| Crystal | Symmetry | Method | Result | observed |
|---|---|---|---|---|
| alpha-Al2O3 | No. 167 | DFT-r2SCAN | modulus of elasticity in shear 165 GPa; modulus of elasticity 407 GPa | shear modulus = 162 GPa (α (corundum), ceramic, 99.9% pure), Young's modulus = 380 GPa (α) |
| SrF2 (110)/SrHfO3 (001) interface | - | r2SCAN+rVV10 with HSE06 band edges | barrier height for holes going from SrF2 to SrHfO3 -4.77 eV; barrier height for electrons going from SrHfO3 to SrF2 -1.44 eV | - |